Simulation summary

According to LAK on r2SCAN geometries, an In atom (bonded to 6 O; 3.55 Å from the defect) at an O vacancy (charge +2; the missing O was bonded to 1 Ga and 3 Zn; nearest metals Zn at 2.2 Å, Ga at 2.2 Å, Zn at 2.2 Å, Zn at 2.6 Å and Ga at 3.2 Å) in amorphous In-Ga-Zn-O (In:Ga:Zn = 2:1:3) (remark: such values missed their lab check, which had only other elements; a learned potential made the glass; includes a lasting rearrangement of the glass) has a quadrupole coupling C_Q of ¹¹⁵In of 193 MHz.
At the ωB97M-V//ωB97X-D3(BJ) level, the gas-phase abstraction RhH(PF3)4 + CH3 → Rh(PF3)4 + CH4 (remark: this method missed its lab check on transition metals' reaction enthalpies) shows a reaction enthalpy at 298 K of -120.2 kJ/mol, a Gibbs energy of reaction at 100 °C and 1 bar of -123.7 kJ/mol, a Gibbs energy of reaction at 200 °C and 1 bar of -124.2 kJ/mol, a Gibbs energy of reaction at 300 °C and 1 bar of -124.4 kJ/mol and a Gibbs energy of reaction at 400 °C and 1 bar of -124.4 kJ/mol.
At the DD-r2SCAN level, the sodium–germanium complex (Na_i–Ge_Si) in low quartz (silicon(IV) oxide) (overall spin moment 0 μB when the defect charge is +1, 1 μB when it is 0, metastable arrangement when it is +1) (remark: one charge is never the lowest (negative U); one vibration describes it poorly; such values missed their lab check) shows a Huang Rhys factor (charge +1, from the geometry of charge 0) of 130, an effective phonon energy (charge +1, along the +1/0 configuration coordinate) of 22 meV, an effective phonon energy (charge 0, along the +1/0 configuration coordinate) of 28 meV and an emission width at 0 K (hole capture at charge 0) of 0.67 eV.
According to optB88-vdW//rev-vdW-DF2, the decomposition of surface-bound MoO2Br2 to surface-bound MoO2Br and Br on Mo(321) already carrying 6.3 Br adatoms per nm² (periodic surface cell of 1.11 square nanometres) (remark: the same calculation in rev-vdW-DF2 missed its lab check on clean surfaces' barriers; the saddle has no imaginary mode on a rigid slab; the layer rearranges into a higher form than its reference, and a lower one may exist; the clean surface's value is doubtful) has an energy of the transition state less that on the clean surface, both relative to the gas of 3.22 eV.
At the harmonic transition-state theory on r2SCAN+rVV10//rev-vdW-DF2 level, CH2CO* → CH2* + CO* on Rh(100) (remark: the same calculation in rev-vdW-DF2 missed its lab check on barriers) shows a log10 of the forward rate constant in s⁻¹ (200 °C) of 6.3, a log10 of the forward rate constant in s⁻¹ (300 °C) of 7.7, a log10 of the forward rate constant in s⁻¹ (400 °C) of 8.7, a log10 of the backward rate constant in s⁻¹ (300 °C, per site at unit coverages) of 1.0 and a log10 of the reaction probability per collision from the gas (300 °C) of 0.0.
According to HSE06, vanadium at the magnesium position in ordered Mg0.25Zn0.75Se (P-43m) (ordered alloy) (remark: this method missed its lab check) has a highest stable charge of 1 e and a lowest stable charge of 0.00 e.
At the transition-state theory with Eckart tunneling on PBE0-D3(BJ)//ωB97X-D3(BJ) level, the exchange reaction TiF4(g) + GeH4(g) → TiHF3(g) + GeH3F(g) (remark: not checked against measurements) shows a log10 of the rate constant in cm³ molecule⁻¹ s⁻¹ (100 °C, high-pressure limit) of -31.7, a log10 of the rate constant in cm³ molecule⁻¹ s⁻¹ (200 °C, high-pressure limit) of -27.6, a log10 of the rate constant in cm³ molecule⁻¹ s⁻¹ (300 °C, high-pressure limit) of -24.9 and a log10 of the rate constant in cm³ molecule⁻¹ s⁻¹ (400 °C, high-pressure limit) of -22.9.
According to HSE06 ΔSCF on r2SCAN+rVV10 geometries, a Ga atom (in C4H10Ga; bonded to 2 C, and to 2 O of the surface) of the adsorbed product of the step O-H* + GaEt3 → O-GaEt2* + C2H6 on hydroxylated (111)-oriented slab of bixbyite In2O3 with 3.4 bridged OH groups per nm² (adsorbed at an areal density of 0.56/nm²) (remark: its lab check passed, but had no case like this; its calibration, in a metal, may not carry over; the product may have lower forms) has a core-level Ga 2p3/2 binding energy (from the vacuum level of the adsorbate-free surface, calibrated to one measured line) of 1120.94 eV.
At the RPBE level, Mg at the coincidence interface of Rh(111) with Si-terminated 3C-SiC(111) (one solute atom per 0.75 nm², matched at 4:3 surface cells, rotated by 30°, SiC strained by 0.7% and 0.7%) (remark: the same calculation in r2SCAN missed its lab check; an idealized interface, with no sites tried inside the SiC; the conductor would break within itself first; includes a transfer of charge that parted faces wouldn't have) shows a Rice-Wang change in the work of separation per solute atom (negative if embrittling) (solute on the SiC fracture surface) of -0.10 eV.
According to r2SCAN+rVV10, a vacuum-separated ZrO2 (-111) slab containing 6 cation layers and constructed from the monoclinic structure (space group P21/c) (adsorbate-free, 1 Ba substituted for Zr and 1 O removed per 44 Å² cell, Ba one cation layer below the outermost) (remark: this method missed its lab check) has a segregation energy from the film's middle (negative if favorable) of -0.346 eV per Ba.
At the HSE06 on r2SCAN geometries level, an O atom (bonded to 1 In and 2 Ga; 3.08 Å from the defect) at an O vacancy holding one H (charge +1; as H on metal; the missing O was bonded to 1 In and 2 Ga; nearest metals Ga at 1.8 Å, In at 1.9 Å, Ga at 2.8 Å, Ga at 3.3 Å and Ga at 3.4 Å) in amorphous In-Ga-Zn-O (In:Ga:Zn = 2:3:1) (remark: such values missed their lab check; a learned potential made the glass) shows a quadrupole coupling C_Q of ¹⁷O of 5.39 MHz.
At the DD-r2SCAN level, platinum at the silicon position (Pt_Si) in 3C-carborundum (most stable geometry for each charge state) (remark: the spin is unsure; not checked against measurements) shows a relaxation volume (charge 0) of 6.7 Å³, a slope of the formation energy with tensile biaxial strain in the (001) plane (charge 0, minimum over orientations) of -209 meV/%, a slope of the formation energy with tensile biaxial strain in the (001) plane (charge 0, maximum over orientations) of -95 meV/%, a slope of the formation energy with tensile strain under uniaxial stress along [110] (charge 0, minimum over orientations) of -111 meV/% and a slope of the formation energy with tensile strain under uniaxial stress along [110] (charge 0, maximum over orientations) of -50 meV/%.
According to rev-vdW-DF2, the reaction TaCl* → Ta* + Cl* on Si-terminated TaSi2(10-12) precovered with 15.7 Si per nm² (1.53 nm² cell) (remark: this method missed its lab check on clean surfaces' barriers; the surface itself rearranges; the layer rearranges into a lower form than its reference; an adsorbed state may be short-lived; the layer has a lower arrangement that the search missed; the layer rearranges into a higher form than its reference, and a lower one may exist; the layer is metastable; only an estimate, as no saddle converged) has a reverse activation barrier from the separately adsorbed products of 0.11 eV.
At the DD-RSH-CAM level, manganese at the germanium position (Mn_Ge) in cristobalite-like germanium(IV) selenide (I-42d) (remark: less sure for a partly filled d or f shell; this method missed its lab check) shows a transition level above valence band (+1/0) of 0.25 eV, a transition level below conduction band (+1/0) of 2.60 eV, a transition level above valence band (0/-1) of 0.71 eV, a transition level below conduction band (0/-1) of 2.14 eV, a transition level above valence band (-1/-2) of 1.19 eV and a transition level below conduction band (-1/-2) of 1.66 eV.
At the one-shot HSE06 on r2SCAN+rVV10 orbitals and geometries level, a Pbcn Hf0.5Zr0.5O2 (100) slab in vacuum (4 cation layers) (indices defined for lattice constants 4.9, 5.7, 5.2 Å, hafnium and zirconium occupying alternate planes, nothing adsorbed) (remark: not checked against measurements; it may have no barrier to the lower form; only metastable) shows a surface energy (mean of both faces) of 1.88 J/m2 and an energy relative to the bulk monoclinic (P21/c) phase of 954.4 meV per cation.
At the r²SCAN level, a Zn atom (bonded to 4 O; 3.87 Å from the defect) at an O vacancy (charge +2; the missing O was bonded to 4 Zn; nearest metals Zn at 2.4 Å, Zn at 2.5 Å, Zn at 2.7 Å, Zn at 2.8 Å and Zn at 3.2 Å) in amorphous gallium-zinc oxide (1:2 Ga:Zn) (remark: such values missed their lab check; a learned potential made the glass) shows a quadrupole coupling C_Q of ⁶⁷Zn of 31.5 MHz and a field-gradient asymmetry η of 0.60.
According to r2SCAN+rVV10, the band of the O-H stretch of weakly hydrogen-bonded OH bonded to Al (4 modes per cell) at the reacting site before the step O-H* + MoO2Cl2 → O-MoO2Cl* + HCl on OH/H-terminated AlN(10-10) (one OH on each surface Al, one H on each surface N) (slab model with a cell area of 0.9 nm²) has a mean length of the stretching bonds of 0.965 Å, a Cartesian force constant between the bond's two atoms (along the bond) of 48.5 eV/Å² and a hydrogen-bond length from H to O of 2.35 Å.
According to r²SCAN, an O atom (bonded to 2 In and 1 Ga; 3.57 Å from the defect) at an O vacancy holding one H (charge +1; as H on metal; the missing O was bonded to 3 In; nearest metals In at 2.0 Å, In at 2.5 Å, In at 3.2 Å, In at 3.3 Å and Ga at 3.5 Å) in amorphous In-Ga-Zn oxide (In:Ga:Zn = 3:2:1) (remark: such values missed their lab check; a learned potential made the glass) has a quadrupole coupling C_Q of ¹⁷O of 3.93 MHz and a field-gradient asymmetry η of 0.52.
According to HSE06, free-standing hexagonal BN monolayer with one B atom replaced by Hf (remark: the conduction band edge is a weakly bound state; such values missed their lab check) has a transition level below conduction band (+1/0) of 3.75 eV.
According to r2SCAN on r2SCAN+rVV10 geometries, reacted XeF2 (split into Xe (on La) and 2 × F (on La)) on clean (0001) surface of hexagonal La2O3 (adsorbed at an areal density of 0.83/nm²) (remark: other products may be lower) has a shift of the vacuum level by the adsorbate (relative to the adsorbate-free surface) of -0.15 eV.
According to r2SCAN+rVV10, the etch step *ReBr3 + *Br → ReBr4(g) (the Re is an adatom, and takes Br from the terrace) on Re(0001) with 3.8×10¹⁴ Br/cm² on its terrace (in-plane supercell area: 1.05 nm2) (remark: not checked against measurements; a structure isn't fully relaxed; other bonds change too; the saddle covers only part of the step) has a reverse barrier (from an intermediate) of 1.01 eV.
At the r2SCAN+rVV10 level, the etch step (*Ge)3GeF + HCl(g) → (*Ge)2GeClF + *GeH (HCl breaking the Ge-Ge back bond) on mono-F-terminated Ge(111), one F per top-layer Ge (in-plane supercell area: 1.25 nm2) shows a Ge-Cl distance at the transition state (a bond that the reaction forms) of 2.31 Å, a Ge-H distance at the transition state (a bond that the reaction forms) of 1.83 Å, a Cl-H distance at the transition state (a bond that the reaction breaks) of 1.52 Å, a Ge-Ge distance at the transition state (a bond that the reaction breaks) of 3.00 Å and a lower bound on the transition state's imaginary frequency of 581 cm-1.
According to DD-PBE0 on HSE06 geometries, F on O's site next to Sc on Mg's site in MgO (Fm-3m) (charge 0, spin 1, about Cs symmetry, nucleus: Mg with 5 O at 2.03 to 2.14 Å, 2.93 Å from the atom with the most spin, mean of 2 alike) (remark: the ground state is unsure; the isotropic part lacks core polarization) has an isotropic ²⁵Mg hyperfine coupling a of -34.4 MHz and an axial ²⁵Mg hyperfine coupling b (A∥ = a + 2b) of -1.58 MHz.
According to LDA, polar orthorhombic (Pca21) Hf0.5Zr0.5O2 with Mg on 6.25% of the cation sites and compensating vacancies on 3.12% of the O sites ((001) film at +2% biaxial strain, one quasi-random Hf15Zr15Mg2O62 cell, uniform polarization reversal with oxygen crossing the cation planes, through Pbcm) (remark: not checked against measurements) has a switching barrier of 148.0 meV per formula unit, an energy of the reversed state relative to the start, with the dopants left in place of 19.6 meV per formula unit and a spontaneous polarization (half the charge switched along c) of 69.0 μC/cm².